Simulation summary

formula & system & method & remark & result \\
\hline
paratellurite (O₂Te) & Pt_{Te} defect & HSE & this charge state isn't settled & closest platinum–oxygen distance, charge state -4 2.05 Å; Δr(Pt) from the lattice site, q = -4 0.30 Å \\
corundum-type Ga₂O₃ & Ptᵢ defect & r²SCAN & the guest may have taken a host atom's site & closest platinum–oxygen distance, charge state +4 1.97 Å \\